pristine Ru(0001), reaction [C4H11O3Si]H* + HfCl4 → [C4H11O3Si]HfCl3* + HCl at a full inhibitor layer of butyltrihydroxysilane (bound by Si(nBu)(OH)3 → SiC4H11O3* + ½ H2; 5.1 per nm²), A = 1.57 nm², P = 10 Pa
functional: transition-state theory on rev-vdW-DF2//r2SCAN+rVV10
remark: not checked against measurements; with estimated vibrations
log10 of net reaction events per site per second at 150 °C, disregarding competing reactions: -14.1
log10 of net reaction events per site per second at 250 °C, disregarding competing reactions: -11.6
log10 of net reaction events per site per second at 350 °C, disregarding competing reactions: -9.8

amorphous HfO2 with 6.7 OH/nm², reaction O-H* + HfCl4 → O-HfCl3* + HCl at a full inhibitor layer of benzoic acid (bound by PhCOOH + OH* → C7H5O2* + H2O; 5.0 per nm²), less one molecule per cell,, A = 1.19 nm², P = 10 Pa
functional: transition-state theory on ωB97M-V//r2SCAN+rVV10
remark: not checked against measurements; a higher saddle may lie on the way; a surface atom is drawn up, over an unknown barrier; an unconfirmed saddle; one patch of a glass that a learned potential made; the inhibitors move aside, over an unknown barrier; with estimated vibrations
log10 of net reaction events per site per second at 150 °C, disregarding competing reactions: -0.3
log10 of net reaction events per site per second at 250 °C, disregarding competing reactions: -0.3
log10 of net reaction events per site per second at 350 °C, disregarding competing reactions: -0.3

bare TiN(100), reaction Mo(cht)(CO)3 → C10H7MoO3* + H* (by C-H scission, on the surface's metal atoms; Mo(cht)(CO)3 = tricarbonyl(cycloheptatriene)molybdenum) at a full inhibitor layer of ethanol (bound by EtOH → C2H5O* + ½ H2; 6.7 per nm²), 1.78 nm² cell, gas at 10 Pa
functional: transition-state theory on optB88-vdW//r2SCAN+rVV10
remark: not checked against measurements; from a constrained structure, not a true saddle; its electronic state is in doubt; other bonds change too; the final products' energy is unknown; with estimated vibrations
log10 of net reaction events per site per second at 150 °C, disregarding competing reactions: -35.6
log10 of net reaction events per site per second at 250 °C, disregarding competing reactions: -29.4
log10 of net reaction events per site per second at 350 °C, disregarding competing reactions: -25.2

bare W(110), reaction MoCl5 → MoCl5* (between the inhibitors) at a full inhibitor layer of butanethiol (bound by BuSH → C4H9S* + ½ H2; 6.1 per nm²), less one molecule per cell,, 1.48 nm² cell, gas at 10 Pa
functional: transition-state theory on rev-vdW-DF2//r2SCAN+rVV10
remark: not checked against measurements; from a constrained structure, not a true saddle; the adsorbed precursor is ionized, so this holds only at about one per cell; the inhibitors move aside, over an unknown barrier; the reference layer relaxed to a lower form; the top may be a constrained point on the way into the layer; with estimated vibrations
log10 of net reaction events per site per second at 250 °C, disregarding competing reactions: 3.9
log10 of net reaction events per site per second at 400 °C, disregarding competing reactions: 4.1
log10 of net reaction events per site per second at 550 °C, disregarding competing reactions: 3.8

methylated amorphous SiO2 (a model of SiOCH), with 2.8 Si-CH3 and 1.4 OH per nm², reaction [C4H12NSi]* + Ru(cymene)(chd) → [C4H12NSi]Ru(cymene)* + chd (Ru(cymene)(chd) = (1,3-cyclohexadiene)(p-cymene)ruthenium) at a full inhibitor layer of bis(dimethylamino)dimethylsilane (bound by SiMe2(NMe2)2 + H* → SiC4H12N* + C2H7N; 0.7 per nm²), 1.45 nm² cell, gas at 10 Pa
functional: transition-state theory on r2SCAN+rVV10
remark: not checked against measurements; from a constrained structure, not a true saddle; one patch of a glass that a learned potential made; the products lie above the transition state; the slab may have a lower form; the top may be a constrained point on the way into the layer; with estimated vibrations
log10 of net reaction events per site per second at 150 °C, disregarding competing reactions: -24.6
log10 of net reaction events per site per second at 250 °C, disregarding competing reactions: -19.6
log10 of net reaction events per site per second at 350 °C, disregarding competing reactions: -16.6

pristine Cu(111), reaction [C3H7O]* + Hf(NMe2)4 → NMe2* + [C3H7O]Hf(NMe2)3 (Hf(NMe2)4 = tetrakis(dimethylamido)hafnium) at a full inhibitor layer of isopropanol (bound by iPrOH → C3H7O* + ½ H2; 3.4 per nm²), A = 1.48 nm², P = 10 Pa
functional: transition-state theory on optB88-vdW//r2SCAN+rVV10
remark: not checked against measurements; from a constrained structure, not a true saddle; with estimated vibrations
log10 of net reaction events per site per second at 150 °C, disregarding competing reactions: -6.0
log10 of net reaction events per site per second at 250 °C, disregarding competing reactions: -5.9
log10 of net reaction events per site per second at 350 °C, disregarding competing reactions: -5.8